Calculated properties

LuCl3 [Fm-3m, cubic]; DFT-r2SCAN; ion-clamped dielectric constant 5.53
PbMgDy [I4/mmm, tetragonal]; DFT-r2SCAN; ΔEf -0.56 eV per atom